HSE06-D3(BJ)//r2SCAN+rVV10 gives the reaction O-H* + Hf(NEtMe)4 → O-Hf(NEtMe)3* + HNEtMe (Hf(NEtMe)4 = tetrakis(ethylmethylamido)hafnium) on amorphous HfO2 with 6.7 OH per nm² (1.19 nm² cell) (remark: r2SCAN+rVV10 missed its lab check on barriers; crowded by its periodic images; includes a rearrangement of the surface; one patch of a glass that a learned potential made) a barrier height measured from the adsorbed state of 0.07 eV. transition-state theory on rev-vdW-DF2//r2SCAN+rVV10 gives the reaction O-H* + Ru(C6H6)(chd) → O-Ru(C6H6)(chd·H)* (Ru(C6H6)(chd) = (benzene)(1,3-cyclohexadiene)ruthenium) on H/O/TiN(111) with a full O layer on the next-layer N sites and an H:O ratio of 1:3, H sitting on O (0.93 nm² supercell, gas pressure 10 Pa) (remark: this method missed its lab check on sticking probabilities; a lower path may exist; the saddle may be that of another motion) an Arrhenius activation energy of the reaction from the adsorbed state at 250 °C of 1.51 eV, a common logarithm of the forward reaction rate coefficient (per second, from the adsorbed state) at 250 °C of -1.2, a log10(k_rev/s⁻¹) at 250 °C of 4.9 and a log10 of the forward turnover frequency in s⁻¹ at 250 °C, neglecting the reverse reaction of -7.9. rev-vdW-DF2//r2SCAN+rVV10 predicts that the reaction O-H* + HfCp(NMe2)3 → O-Hf(C5H5)(NMe2)2* + HNMe2 (HfCp(NMe2)3 = (cyclopentadienyl)tris(dimethylamido)hafnium) on α-cristobalite SiO2(101) with 4.9 single silanols per nm² (1.63 nm² cell) (remark: not checked against measurements) has a ΔE, separated reactants → adsorbed products of -1.97 eV, a ΔE, separated reactants → separated products of -1.38 eV and a gaseous product desorption energy of 0.59 eV. r2SCAN+rVV10 predicts that (cyclopentadienyl)trimethoxohafnium adsorbed on a full inhibitor layer of aniline (bound by aniline → C6H6N* + ½ H2; 2.7 per nm²) on clean W(110) (surface cell area 1.48 nm²) (remark: not checked against measurements) has a molecular adsorption energy (negative if bound) of -0.92 eV. r2SCAN+rVV10 gives the reaction RuO4 → RuO3* + O* at a full inhibitor layer of butyltrihydroxysilane (bound by Si(nBu)(OH)3 → SiC4H11O3* + ½ H2; 5.1 per nm²) on clean Ru(0001) (surface cell area 1.57 nm²) (remark: not checked against measurements; other bonds change too) a ΔE, separated reactants → adsorbed products of -4.48 eV.